{"formula": "Ba2CuZnO4", "sg": "P4/mmm", "case": "antimony substitutional on copper, sublattice concentration 1/4", "xc": "r2SCAN+SOC", "substitution energy E_sub [eV]": 1.05}
{"formula": "Y5Ir2", "sg": "P-1", "case": "Ru substituting for Ir, 1 in 8", "xc": "HSE", "substitution energy E_sub [eV]": 1.14}
{"formula": "Zn2SnSiN4", "sg": "Pmn2_1", "case": "germanium substitutional on silicon, sublattice concentration 1/4", "xc": "SevenNet-0 (machine-learned potential)", "substitution energy E_sub [eV]": 2.29}
{"formula": "Sc6CuTe2", "sg": "P-62m", "case": "iodine substitutional on tellurium, sublattice concentration 1/6", "xc": "r2SCAN+SOC", "substitution energy E_sub [eV]": 1.30}
{"formula": "Sr2PdGa10", "sg": "I4/mmm", "case": "Ba substituting for Sr, 1 in 4", "xc": "PET-OMAD-S (machine-learned potential)", "substitution energy E_sub [eV]": -0.05}
{"formula": "YSc4In3N8", "sg": "P2/m", "case": "lutetium substitutional on scandium (site 2 of 2), sublattice concentration 1/12", "xc": "GGA-PBEsol", "substitution energy E_sub [eV]": 0.22}
{"formula": "ilmenite-type LiNbO3", "sg": "R-3", "case": "Se substituting for O, 1 in 24", "xc": "vdW-DF-cx", "remark": "doubtful: it includes the strain energy of another functional's geometry", "substitution energy E_sub [eV]": 4.80}
{"formula": "Ti3Al7", "sg": "P-1", "case": "gallium substitutional on aluminum (site 3 of 4), sublattice concentration 1/21", "xc": "r2SCAN+SOC", "remark": "doubtful: it includes the strain energy of another functional's geometry", "substitution energy E_sub [eV]": -0.02}